Calculated properties

In3GaNSb3 in Pm
functional: HSE06
density of states within about 0.2 eV of the Fermi energy: 0.079 states/eV per atom